With r2SCAN, we obtain for cadmium on a rhenium site at an I2-type (0001) stacking fault in hexagonal Re (space group P6₃/mmc) (remark: this method missed its lab check; the reference site may not be converged) a Δγ per 1% of sites (dilute random solution estimate) of -1.4 mJ/m².
With r2SCAN, we obtain for P substituting for Ru at the I1 intrinsic stacking fault on (0001) in hexagonal Ru (space group P6₃/mmc) (remark: this method missed its lab check) a Δγ per 1% of sites (dilute random solution estimate) of -15.8 mJ/m².
With r2SCAN, we obtain for titanium on an osmium site at an I2-type (0001) stacking fault in hexagonal Os (space group P6₃/mmc) (remark: this method missed its lab check) a Δγ per 1% of sites (dilute random solution estimate) of -15.2 mJ/m².
With r2SCAN, we obtain for substitutional Co on the Au site at the (111) intrinsic stacking fault in cubic Au (space group Fm3̄m) (remark: this method missed its lab check) a Δγ per 1% of sites (dilute random solution estimate) of 2.3 mJ/m².